Si, F_i–Au_Si, charge 0, spin 1, about Cs symmetry, nucleus: F with 1 Si at 1.62 Å, part of the defect, 3.01 Å from the atom with the most spin; HSE06 (remark: the ground state is unsure; in a test radical the isotropic part was over 25% off the all-electron value); principal value of A(¹⁹F) with the smallest magnitude -5.63 MHz; intermediate-magnitude principal value of the ¹⁹F hyperfine tensor -8.66 MHz; largest-magnitude principal value of the ¹⁹F hyperfine tensor -12.7 MHz; A_FC^core(¹⁹F) -4.56 MHz
zinc-blende SiGe (F-43m), vacancy of Ge next to interstitial F, an ordered alloy, charge -2, spin 1/2, about Cs symmetry, nucleus: F with 1 Si at 1.62 Å, part of the defect, 2.77 Å from the atom with the most spin; HSE06 (remark: rough, as it's sensitive to the k-mesh; in a test radical the isotropic part was over 25% off the all-electron value); principal value of A(¹⁹F) with the smallest magnitude -10.1 MHz; intermediate-magnitude principal value of the ¹⁹F hyperfine tensor -19.0 MHz; largest-magnitude principal value of the ¹⁹F hyperfine tensor 26.5 MHz; A_FC^core(¹⁹F) -12.5 MHz
GaN, F_N center, charge +1, spin 1/2, about Cs symmetry, nucleus: F with 3 Ga at 2.05 to 2.07 Å, part of the defect, 2.67 Å from the atom with the most spin; HSE06 (remark: this charge is never the stable one; in a test radical the isotropic part was over 25% off the all-electron value); principal value of A(¹⁹F) with the smallest magnitude 1447 MHz; intermediate-magnitude principal value of the ¹⁹F hyperfine tensor 1449 MHz; largest-magnitude principal value of the ¹⁹F hyperfine tensor 1713 MHz; A_FC^core(¹⁹F) -23.7 MHz
ordered Hf0.5Zr0.5O2 (#7), H_i–F_O, polar orthorhombic phase, Hf and Zr in alternate (001) planes, charge +1, spin 1/2, on the O site with 1 Hf and 2 Zr at a mean 2.11 Å, about C1 symmetry, nucleus: F with 2 Zr at 2.20 to 2.30 Å, 1 Hf at 2.25 Å and 1 O at 2.46 Å, part of the defect, 2.2 Å from the atom with the most spin; HSE06 (remark: this charge is never the stable one; in a test radical the isotropic part was over 25% off the all-electron value); principal value of A(¹⁹F) with the smallest magnitude -10.9 MHz; intermediate-magnitude principal value of the ¹⁹F hyperfine tensor 11.5 MHz; largest-magnitude principal value of the ¹⁹F hyperfine tensor -11.8 MHz; A_FC^core(¹⁹F) -1.50 MHz
alpha-quartz SiO2, Va_Si–F_O, charge -2, spin 1/2, about C1 symmetry, nucleus: F with 1 Si at 1.57 Å, part of the defect, 2.68 Å from the atom with the most spin; HSE06 (remark: HSE06, which gave the structure, may spread the hole too far; in a test radical the isotropic part was over 25% off the all-electron value); principal value of A(¹⁹F) with the smallest magnitude -7.37 MHz; intermediate-magnitude principal value of the ¹⁹F hyperfine tensor -14.1 MHz; largest-magnitude principal value of the ¹⁹F hyperfine tensor -14.8 MHz; A_FC^core(¹⁹F) 0.31 MHz
monoclinic HfO2 (#14), F_i–C_O, charge 0, spin 1/2, on the O site with 3 Hf at a mean 2.08 Å, about C1 symmetry, nucleus: F with 3 Hf at 2.17 to 2.45 Å and 1 O at 2.48 Å, part of the defect, 2.53 Å from the atom with the most spin; HSE06 (remark: a lower, rearranged state exists; in a test radical the isotropic part was over 25% off the all-electron value); principal value of A(¹⁹F) with the smallest magnitude 116 MHz; intermediate-magnitude principal value of the ¹⁹F hyperfine tensor 117 MHz; largest-magnitude principal value of the ¹⁹F hyperfine tensor 221 MHz; A_FC^core(¹⁹F) -20.2 MHz
monoclinic ZrO2, H_i–F_i, charge -1, spin 1/2, about C1 symmetry, nucleus: F with 3 Zr at 2.11 to 2.48 Å and 2 O at 2.26 to 2.27 Å, part of the defect, 3.43 Å from the atom with the most spin; HSE06 (remark: this charge is never the stable one; in a test radical the isotropic part was over 25% off the all-electron value); principal value of A(¹⁹F) with the smallest magnitude 2.09 MHz; intermediate-magnitude principal value of the ¹⁹F hyperfine tensor 2.12 MHz; largest-magnitude principal value of the ¹⁹F hyperfine tensor 11.2 MHz; A_FC^core(¹⁹F) -1.12 MHz
4H-SiC, F_C center, 4H polytype, charge +2, spin 1/2, on the quasi-cubic site of C, about Cs symmetry, nucleus: F with 2 Si at 1.87 to 1.90 Å, part of the defect, 2.5 Å from the atom with the most spin; HSE06 (remark: this charge is never the stable one; in a test radical the isotropic part was over 25% off the all-electron value); principal value of A(¹⁹F) with the smallest magnitude 1867 MHz; intermediate-magnitude principal value of the ¹⁹F hyperfine tensor 1872 MHz; largest-magnitude principal value of the ¹⁹F hyperfine tensor 2027 MHz; A_FC^core(¹⁹F) 10.3 MHz